DFT results

NaMgAs (P4/nmm) was studied in an independent-particle absorption spectrum (r²SCAN+rVV10, shifted to HSE06's gap), where its refractive-index anisotropy at 589 nm equals 0.090, its n(589 nm) equals 3.06 and its computed energy of the absorption threshold above the fundamental gap equals 0.04 eV.